Calculated properties

interstitial H in amorphous InGaZnO4, charge +1, as a hydroxyl whose O is bonded to In at 2.12 Å, In at 2.13 Å, with the next O 2.54 Å from H by r²SCAN (remark: a learned potential made the glass; this method's wavenumbers just missed their lab check) => harmonic ν(O-H) 3796 1/cm, O-H bond length 0.963 Å, H Bader charge 0.58 e